## Nb₃WNi₂Al₆ [R3m]
DFT-r2SCAN results
calculated E_g: 0.0 eV